DFT results

* Ag7 Pt1 (space group Fm-3m, no. 225): Meep, on r2SCAN wire-grid polarizer extinction ratio at 365 nm 15.1 dB, wire grid polarizer transmission (365 nm) 59 %